DFT results

formula, space group, system, theory, result
gallium aluminum antimonide (GaAl3Sb4), Cc, -, SevenNet-l3i5 (machine-learned potential), volume 30.1 Å³/atom
intermetallic BaMnPd2, P4/mmm, on the lattice of BaMnAu2, PBEsol, magnetic moment 1.15 μB/atom